Task: estimate the r2SCAN-D4//ωB97X-D3(BJ) result for the protonolysis reaction Mo(NH2)Cl4(g) + NH3(g) → Mo(NH2)2Cl3(g) + HCl(g) (remark: the same calculation in ωB97M-V missed its lab check on transition metals' reaction enthalpies).
Answer: ΔH_rxn at 298 K 21.9 kJ mol⁻¹